DFT results

## Ag4TiTe4 (space group I-42m)
HSE06 results
calculated band-gap energy: 1.6 eV

## Cs2PdClF5 (space group I4mm)
HSE06 results
calculated band-gap energy: 3.6 eV